## Ni segregant at the Ti-terminated Cu(111)/TiN(111) coincidence interface, energetically preferred interstitial site, solute coverage of one atom per 0.66 nm², surface unit cells matched 4:3, relative rotation 30°, -2.4% and -2.4% strain on TiN
r2SCAN results
remark: not checked against measurements; an idealized interface, with no sites tried inside the TiN
solute segregation energy, referenced to a substitutional site in bulk Cu (negative values favour segregation): 0.78 eV

## Mn at the Σ13 (320)[001] symmetric tilt grain boundary in fcc Cu, substituting on the most compressed Cu site, one solute atom per 0.69 nm²
r2SCAN results
remark: this method missed its lab check
solute segregation energy, referenced to a substitutional site in bulk Cu (negative values favour segregation): 0.24 eV

## Mg segregant at the Al-terminated Cu(111)/α-Al2O3(0001) coincidence interface, area per solute 0.72 nm², supercell with 13:4 surface cells, rotation angle 13.9°, in-plane strains in Al2O3 of -4.2% and -4.2%
PBEsol results
remark: not checked against measurements; an idealized interface, with no sites tried inside the Al2O3; the cell's two interfaces act on each other across the thin layer
E_seg,min (from a bulk Cu substitutional site, negative if bound): -2.12 eV

## Zn at the coincidence-site-lattice interface Cu(111)/bcc Ta(110), Γ = 1/0.78 atoms/nm², 14:10 interface supercell, twisted by 10.2°, Ta lattice strained 3.1% and -2.7%
RPBE results
remark: not checked against measurements; an idealized interface, with no sites tried inside the Ta
E_seg,min (from a bulk Cu substitutional site, negative if bound): -0.09 eV

## Zr segregant at the Ta-terminated Cu(111)/WC-type TaN(0001) coincidence interface, substitutional at the most loosely packed Cu site, 0.66 nm² per solute, 4:3 supercell matching, rotation 30°, in-plane strain in TaN of -0.6% and -0.6%
r2SCAN results
remark: not checked against measurements; an idealized interface, with no sites tried inside the TaN
solute segregation energy, referenced to a substitutional site in bulk Cu (negative values favour segregation): -0.26 eV

## Al at the coincidence interface of Cu(111) with β-Si3N4(0001), one solute atom per 0.50 nm², matched at 9:1 surface cells, rotated by 0°, Si3N4 strained by -0.3% and -0.3%
RPBE results
remark: not checked against measurements; an idealized interface, with no sites tried inside the Si3N4
E_seg,min (from a bulk Cu substitutional site, negative if bound): -0.36 eV

## Ru segregated to the coincidence interface between Cu(111) and Ti(0001), Γ = 1/0.66 atoms/nm², 4:3 interface supercell, twisted by 30°, Ti lattice strained -0.6% and -0.6%
PBEsol results
remark: not checked against measurements; an idealized interface, with no sites tried inside the Ti
E_seg,min (from a bulk Cu substitutional site, negative if bound): -1.11 eV

## Pd segregated to the coincidence interface between Cu(111) and Ru(0001), Γ = 1/0.72 atoms/nm², 13:12 interface supercell, twisted by 16.1°, Ru lattice strained -2.7% and -2.7%
PBEsol results
remark: not checked against measurements; an idealized interface, with no sites tried inside the Ru
E_seg,min (from a bulk Cu substitutional site, negative if bound): 0.03 eV

## Ru at the Cu(111)/α-quartz SiO2(0001) coincidence interface with O-terminated SiO2, most compressed Cu site, solute density 1/0.66 nm⁻², coincidence cell 4:1, twist 0°, ε(SiO2) = 2.8%, 2.8%
r2SCAN results
remark: not checked against measurements; an idealized interface, with no sites tried inside the SiO2
solute segregation energy, referenced to a substitutional site in bulk Cu (negative values favour segregation): -0.10 eV

## Ag at the coincidence-site interface formed by Cu(111) and wurtzite-type AlN(0001) with Al termination, area per solute 0.72 nm², supercell with 13:9 surface cells, rotation angle 13.9°, in-plane strains in AlN of -2.2% and -2.2%
RPBE results
remark: not checked against measurements; an idealized interface, with no sites tried inside the AlN
E_seg,min (from a bulk Cu substitutional site, negative if bound): -0.28 eV